Calculated properties

| Crystal | Symmetry | Case | Functional | Magnetization M [μ_B/atom] |
|---|---|---|---|---|
| O8Ti3V | C2/m | +1.5% biaxial strain in (100), no Poisson relaxation | PW91+U | 0.08 |
| layered Li2MnO3 | C2/m | +3% biaxial strain in the (001) plane | GGA-PBEsol | 0.00 |
| Co6NiPt | P-6m2 | +1% axial strain in the [11-20] direction | GGA-PBEsol | 1.36 |
| Co2NiRu | P-6m2 | - | GGA-PBEsol | 0.81 |